Calculated properties

We ran vdW-DF3-opt1 on a V_Sb^0 center (next to 1 Al and 3 In) in In6AlAs4Sb3 (R3m) (42-atom cell, chemical potentials of the pure elements) (remark: doubtful: it includes the strain energy of another functional's geometry) and found that its defect formation energy is 2.00 eV.
We ran r²SCAN+D3(BJ) on a Vac_O^0 center (site 2 of 3) in ScVP2O8 (C2/m) (36-atom cell, chemical potentials of the pure elements) and found that its defect formation energy is 4.72 eV.
When a V_In^0 center (site 6 of 6) in In6GaAlN8 (Cm) (32-atom cell, chemical potentials of the pure elements) is calculated with HSE (remark: doubtful: it includes the strain energy of another functional's geometry), the defect formation energy is 6.46 eV.
We ran r²SCAN on a neutral O interstitial in Mg2Zn3S5 (I-4m2) (50-atom cell, from the pure elements) and found that its defect formation energy is -0.60 eV.
When a V_Pt^0 center (site 2 of 5) in Pt5Cu6 (P1) (in the platinum-rich limit, using a cell of 33 atoms) is calculated with PET-OMAD-S (machine-learned potential), the defect formation energy is 1.39 eV.
We ran PET-MAD-S 1.6 (machine-learned potential) on a neutral As vacancy (site 2 of 4) in Ga7P3As4 (Imm2) (28-atom cell, from the pure elements) and found that its defect formation energy is 3.32 eV.
When a V_Y^0 center in Y2RuNi (Fm-3m) (32-atom cell, chemical potentials of the pure elements) is calculated with HSE (remark: doubtful: it includes the strain energy of another functional's geometry), the defect formation energy is 3.95 eV.
We ran r²SCAN on a Bi_In^0 center (site 2 of 3) in In5Sn2Bi4 (P2/m) (33-atom cell, chemical potentials of the pure elements) (remark: doubtful: it includes the strain energy of another functional's geometry) and found that its defect formation energy is 0.30 eV.
When a Sc_i^0 center in Sc2Sn3Bi (I41/amd) (24-atom cell, chemical potentials of the pure elements) is calculated with HSE (remark: doubtful: it includes the strain energy of another functional's geometry), the defect formation energy is 1.83 eV.
We ran GGA-PBEsol on a Sb_Al^0 center in Ga3AlPSb3 (Pmm2) (32-atom cell, chemical potentials of the pure elements) and found that its defect formation energy is 1.48 eV.
We ran PET-OMat-S (machine-learned potential) on a Ga_Ir^0 center (site 3 of 3) in Ca2Ir4ZnGa3 (P-4m2) (30-atom cell, chemical potentials of the pure elements) and found that its defect formation energy is 0.41 eV.
We ran HSE on a V_Y^0 center in Y2IrNi (Fm-3m) (32-atom cell, chemical potentials of the pure elements) (remark: doubtful: it includes the strain energy of another functional's geometry) and found that its defect formation energy is 3.29 eV.
We ran HSE on a V_Au^0 center in Ti3AuN2 (P63/mmc) (48-atom cell, chemical potentials of the pure elements) (remark: doubtful: it includes the strain energy of another functional's geometry) and found that its defect formation energy is 2.07 eV.
We ran BEEF-vdW on a Vac_V^0 center (12-fold site) in V5Cr (P63/mmc) (in the vanadium-rich limit, using a cell of 36 atoms) (remark: doubtful: it includes the strain energy of another functional's geometry) and found that its defect formation energy is 1.95 eV.
When a Ge_Nb^0 center (site 1 of 2) in Nb4GeSe8 (P-1) (26-atom cell, chemical potentials of the pure elements) is calculated with SevenNet-l3i5 (machine-learned potential) (remark: doubtful: it includes the strain energy of another functional's geometry), the defect formation energy is 3.35 eV.
When a V_F^0 center in BaGaSbF (P4/nmm) (32-atom cell, chemical potentials of the pure elements) is calculated with r²SCAN, the defect formation energy is 6.23 eV.
When a Bi_i^0 center in Ca2BiSbO6 (R3) (40-atom cell, chemical potentials of the pure elements) is calculated with r²SCAN, the defect formation energy is 5.13 eV.
We ran optB86b-vdW on a neutral Na interstitial in KNa2Ag3P2 (R-3m) (32-atom cell, from the pure elements) (remark: doubtful: it includes the strain energy of another functional's geometry) and found that its defect formation energy is 1.02 eV.
We ran vdW-DF3-opt1 on a Sn_i^0 center in CaLaInSn (F-43m) (32-atom cell, chemical potentials of the pure elements) (remark: doubtful: it includes the strain energy of another functional's geometry) and found that its defect formation energy is 0.68 eV.
When a neutral Ca vacancy in CaTi2Ir3 (P4/mmm) (54-atom cell, from the pure elements) is calculated with r²SCAN+SOC (remark: doubtful: it includes the strain energy of another functional's geometry), the defect formation energy is 2.11 eV.
We ran r²SCAN+rVV10 on a V_Co^0 center (site 4 of 7) in Co13Ni3 (Amm2) (in the nickel-rich limit, using a cell of 32 atoms) (remark: doubtful: it includes the strain energy of another functional's geometry) and found that its defect formation energy is 1.89 eV.
We ran r²SCAN+rVV10 on a Ti_Mn^0 center in TiMnO4 (P21/c) (36-atom cell, chemical potentials of the pure elements) (remark: doubtful: it includes the strain energy of another functional's geometry) and found that its defect formation energy is -3.89 eV.
When a neutral Co vacancy in FeCoP4 (P2/m) (24-atom cell, from the pure elements) is calculated with WC (remark: doubtful: it includes the strain energy of another functional's geometry), the defect formation energy is 3.52 eV.
We ran BLYP on a neutral Hf vacancy in Sc2HfSiO7 (Cm) (44-atom cell, from the pure elements) (remark: doubtful: it includes the strain energy of another functional's geometry) and found that its defect formation energy is 16.41 eV.
We ran r²SCAN+SOC on a neutral Y interstitial in Y8CP3S4 (R-3m) (32-atom cell, from the pure elements) (remark: doubtful: it includes the strain energy of another functional's geometry) and found that its defect formation energy is 5.38 eV.
We ran LAK on a Sb_Pd^0 center in Pd2Sn4Sb (R-3m) (28-atom cell, chemical potentials of the pure elements) (remark: doubtful: it includes the strain energy of another functional's geometry) and found that its defect formation energy is 2.47 eV.
When a Pm_i^0 center in hexagonal Pm2O3 (in the oxygen-rich limit, using a cell of 30 atoms) is calculated with revTPSS (remark: doubtful: it includes the strain energy of another functional's geometry), the defect formation energy is 13.32 eV.
When a V_Ti^0 center (site 2 of 2) in WTi2IrO8 (Cmm2) (24-atom cell, chemical potentials of the pure elements) is calculated with optB86b-vdW (remark: doubtful: it includes the strain energy of another functional's geometry), the defect formation energy is 8.19 eV.
When a V_Se^0 center in SbSeCl (P21/m) (24-atom cell, chemical potentials of the pure elements) is calculated with r²SCAN+D3(BJ) (remark: doubtful: it relaxed to a cell whose proportions differ from the given one's by over 8%), the defect formation energy is 1.11 eV.
We ran GGA-PBEsol on a V_Sb^0 center (site 3 of 3) in Ga6AlSb7 (R3) (28-atom cell, chemical potentials of the pure elements) and found that its defect formation energy is 2.93 eV.
We ran r²SCAN+D3(BJ)-ATM+SOC on a V_Pt^0 center in IrPt (P4/nmm) (in the platinum-rich limit, using a cell of 32 atoms) (remark: doubtful: it includes the strain energy of another functional's geometry) and found that its defect formation energy is 1.26 eV.
When a neutral Ga vacancy (site 2 of 5) in Ba2InGa7 (P-4m2) (30-atom cell, from the pure elements) is calculated with SevenNet-0 (machine-learned potential), the defect formation energy is 0.60 eV.